Q: What does r2SCAN give for La2NiIr (space group P21/m, monoclinic)?
A: The shear modulus is 20.8 GPa, the Young's modulus is 56.8 GPa, the Poisson ratio is 0.37, the density is 9.36 g/cm³, the hydrostatic bulk modulus is 70.1 GPa and the universal anisotropy index is 0.60.